{"compound": "In4Al4Se7S", "space_group": "Pm", "method": "HSE06 hybrid DFT", "remark": "doubtful: it includes the strain energy of another functional's geometry", "mixing energy relative to InAlS2 and InAlSe2 in the Pnma structure [meV per atom]": -1.779}